[ωB97M-V//ωB97X-D3(BJ)] gaseous NbF5, name: niobium pentafluoride (remark: not checked against measurements): IP_vert = 15.08 eV, AIE = 13.22 eV, electron affinity (vertical) = 1.21 eV, AEA = 1.96 eV, vertical photodetachment energy of the anion = 2.66 eV
[PBE0-D3(BJ)//ωB97X-D3(BJ)] gaseous Si(OMe)4, name: tetramethoxysilane (remark: not checked against measurements): IP_vert = 9.88 eV, AIE = 9.30 eV
[ωB97M-V//ωB97X-D3(BJ)] gaseous SiCl3(acac), name: (acetylacetonato)trichlorosilane (remark: not checked against measurements): IP_vert = 9.86 eV, adiabatic ionization potential (cation consists of loosely bound fragments) = 8.80 eV, electron affinity (vertical) = 0.99 eV, AEA = 1.58 eV, vertical photodetachment energy of the anion = 2.04 eV
[B2GP-PLYP-D3(BJ)//ωB97X-D3(BJ)] gaseous CoH(CO), name: carbonylhydridocobalt (remark: not checked against measurements): IP_vert = 9.13 eV, electron affinity (vertical) = 0.38 eV
[ωB97M-V//ωB97X-D3(BJ)] gaseous SiMe3(CH2Ph), name: (benzyl)trimethylsilane (remark: not checked against measurements): IP_vert = 8.34 eV, AIE = 7.92 eV
[r²SCAN-D4//ωB97X-D3(BJ)] gaseous As(OEt), name: ethoxoarsenic (remark: not checked against measurements): IP_vert = 8.17 eV, AIE = 7.87 eV, electron affinity (vertical) = 0.72 eV, AEA = 0.85 eV, vertical photodetachment energy of the anion = 0.93 eV
[CCSD(T)//ωB97X-D3(BJ)] gaseous PO(OMe)2, name: dimethoxooxophosphorus (remark: not checked against measurements): IP_vert = 8.74 eV, AIE = 7.26 eV, electron affinity (vertical) = 1.22 eV, AEA = 2.29 eV, vertical photodetachment energy of the anion = 3.26 eV
[PBE0-D3(BJ)//ωB97X-D3(BJ)] gaseous GeH2(NCMe), name: (acetonitrile)dihydridogermanium (remark: not checked against measurements): IP_vert = 7.64 eV, AIE = 7.01 eV, AEA to a weakly bound anionic complex of fragments = 0.90 eV, vertical photodetachment energy of the anion (loosely associated fragments) = 1.64 eV
[ωB97M-V//ωB97X-D3(BJ)] gaseous SiH2(AsH3), name: (arsine)dihydridosilicon (remark: not checked against measurements): IP_vert = 8.09 eV, first adiabatic ionization energy (cation relaxes to a rearranged structure) = 7.10 eV
[ωB97M-V//ωB97X-D3(BJ)] gaseous CuCp(OH2), name: aqua(cyclopentadienyl)copper (remark: not checked against measurements): IP_vert = 6.99 eV, first adiabatic ionization energy (cation relaxes to a rearranged structure) = 6.83 eV, electron affinity (vertical) = 0.12 eV, AEA to a weakly bound anionic complex of fragments = 0.26 eV, vertical photodetachment energy of the anion (loosely associated fragments) = 1.46 eV
[PBE0-D3(BJ)//ωB97X-D3(BJ)] gaseous BHFCl, name: chlorofluoroborane: IP_vert = 12.23 eV, AIE = 11.76 eV
[PBE0-D3(BJ)//ωB97X-D3(BJ)] gaseous AlF3(SMe2), name: (dimethyl sulfide)trifluoroaluminium (remark: not checked against measurements): IP_vert = 10.87 eV, adiabatic ionization potential (cation consists of loosely bound fragments) = 9.48 eV, AEA to a weakly bound anionic complex of fragments = 0.84 eV, vertical photodetachment energy of the anion (loosely associated fragments) = 4.46 eV
[CCSD(T)//ωB97X-D3(BJ)] gaseous ScCl2(OMe), name: dichloro(methoxo)scandium (remark: not checked against measurements): IP_vert = 11.04 eV, AIE = 10.28 eV, electron affinity (vertical) = 0.91 eV, AEA = 1.10 eV, vertical photodetachment energy of the anion = 1.35 eV
[r²SCAN-D4//ωB97X-D3(BJ)] gaseous Ti(OEt)3, name: triethoxotitanium (remark: not checked against measurements): IP_vert = 6.45 eV, AIE = 6.20 eV, AEA = 0.00 eV, vertical photodetachment energy of the anion = 0.11 eV
[B2GP-PLYP-D3(BJ)//ωB97X-D3(BJ)] gaseous VH2, name: vanadium dihydride (remark: not checked against measurements): IP_vert = 8.31 eV, electron affinity (vertical) = 0.48 eV, AEA = 0.66 eV, vertical photodetachment energy of the anion = 0.92 eV
[PBE0-D3(BJ)//ωB97X-D3(BJ)] gaseous Co(CO)2(NO)(CNMe), name: dicarbonyl(methyl isocyanide)(nitrosyl)cobalt: IP_vert = 7.46 eV
[ωB97M-V//ωB97X-D3(BJ)] gaseous InCl(NH2), name: amidochloroindium (remark: not checked against measurements): IP_vert = 8.51 eV, AIE = 7.40 eV, electron affinity (vertical) = 2.04 eV, AEA = 2.57 eV, vertical photodetachment energy of the anion = 2.98 eV
[PBE0-D3(BJ)//ωB97X-D3(BJ)] gaseous Ti(NMe2)2(OH)2, name: bis(dimethylamido)dihydroxotitanium (remark: not checked against measurements): IP_vert = 7.72 eV, AIE = 6.81 eV, AEA = 0.30 eV, vertical photodetachment energy of the anion = 0.87 eV
[CCSD(T)//ωB97X-D3(BJ)] gaseous AlFBr2, name: dibromofluoroaluminium: IP_vert = 11.33 eV, AIE = 10.88 eV
[r²SCAN-D4//ωB97X-D3(BJ)] gaseous Al(NEt2), name: (diethylamido)aluminium (remark: this method's mean absolute error is over its lab check's limit): IP_vert = 7.57 eV
[ωB97M-V//ωB97X-D3(BJ)] gaseous InMe(AsH3), name: (arsine)(methyl)indium (remark: not checked against measurements): IP_vert = 7.21 eV, AIE = 6.93 eV, electron affinity (vertical) = 0.04 eV
[r²SCAN-D4//ωB97X-D3(BJ)] gaseous Si(vinyl)F3, name: trifluoro(vinyl)silane (remark: not checked against measurements): IP_vert = 11.19 eV, AIE = 10.39 eV
[B2GP-PLYP-D3(BJ)//ωB97X-D3(BJ)] gaseous InCl(NH2)2, name: diamidochloroindium (remark: not checked against measurements): IP_vert = 9.53 eV, AIE = 8.88 eV, electron affinity (vertical) = 0.15 eV, AEA = 1.09 eV, vertical photodetachment energy of the anion = 2.18 eV
[r²SCAN-D4//ωB97X-D3(BJ)] gaseous RuMeCl, name: chloro(methyl)ruthenium (remark: not checked against measurements; a ground state's spin is unsure): IP_vert = 8.92 eV, AIE = 7.99 eV, electron affinity (vertical) = 1.86 eV, AEA = 1.93 eV
[CCSD(T)//ωB97X-D3(BJ)] gaseous Mo(NtBu), name: (tert-butylimido)molybdenum (remark: not checked against measurements; a ground state's spin is unsure; spin-contaminated): IP_vert = 6.06 eV, AIE = 6.04 eV, electron affinity (vertical) = 0.36 eV, AEA = 0.77 eV
[r²SCAN-D4//ωB97X-D3(BJ)] gaseous BBrI, name: bromoiodoboron (remark: not checked against measurements): IP_vert = 8.20 eV, electron affinity (vertical) = 0.69 eV, AEA = 1.54 eV, vertical photodetachment energy of the anion = 2.36 eV
[B2GP-PLYP-D3(BJ)//ωB97X-D3(BJ)] gaseous RuO3F2, name: difluorotrioxoruthenium (remark: not checked against measurements): IP_vert = 13.60 eV, AEA = 4.46 eV, vertical photodetachment energy of the anion = 5.58 eV
[ωB97M-V//ωB97X-D3(BJ)] gaseous OsOCl, name: chlorooxoosmium (remark: not checked against measurements): IP_vert = 9.44 eV, electron affinity (vertical) = 1.98 eV
[B2GP-PLYP-D3(BJ)//ωB97X-D3(BJ)] gaseous LaCl2(SH), name: dichloro(sulfanyl)lanthanum (remark: not checked against measurements): IP_vert = 9.75 eV, AIE = 8.91 eV, electron affinity (vertical) = 1.29 eV, AEA = 1.40 eV, vertical photodetachment energy of the anion = 1.48 eV
[B2GP-PLYP-D3(BJ)//ωB97X-D3(BJ)] gaseous ICl2, name: iodine dichloride (remark: not checked against measurements): IP_vert = 10.04 eV, AIE = 8.98 eV, electron affinity (vertical) = 3.56 eV, AEA = 4.46 eV, vertical photodetachment energy of the anion = 4.50 eV
[ωB97M-V//ωB97X-D3(BJ)] gaseous SiH3(OiPr), name: isopropoxysilane (remark: not checked against measurements): IP_vert = 10.25 eV, AIE = 9.67 eV
[CCSD(T)//ωB97X-D3(BJ)] gaseous Si(allyl)H3, name: (allyl)silane (remark: not checked against measurements): IP_vert = 9.60 eV, AIE = 8.96 eV